First-principles data

Compound & Symmetry & System & Functional & Work function φ [eV] \\
\hline
CeMg2Si2-type BaPd$_2$As$_2$ & - & (001) face & r2SCAN & 2.0 \\
Ti$_3$B$_2$ & P4/mbm & (110) face & r2SCAN & 3.2 \\
Sc$_4$GeS$_2$ & Cmcm & (130) face & r2SCAN & 3.5 \\
HfTi$_3$N & C2/m & (401) face & r2SCAN & 4.0 \\